Calculated properties

Compound, Space group, Case, Method, Remark, Result
Pd2CuAl4, "P4/mmm, no. 123", "Sn-on-Al substitution (SnAl), 1 in every 16 substituted", r²SCAN, -, density of states within about 0.4 eV of the Fermi level 0.276 states/eV per atom
(0 1 0) Y2Zr2O7 surface, "C2/m, no. 12", 4.7 Å thick film, DFT-LDA, doubtful: it includes the strain energy of another functional's geometry, surface energy 1.5 J/m²
PdNiSn, P-62m, "(10-10) surface, 18.4 Å film", r²SCAN, -, density of states within about 0.2 eV of the Fermi level 0.385 states/eV per atom
delafossite PdCoO2, -, "Au-on-Co substitution (AuCo), 1 in every 7 substituted", r2SCAN+rVV10, -, density of states within about 0.4 eV of the Fermi level 0.377 states/eV per atom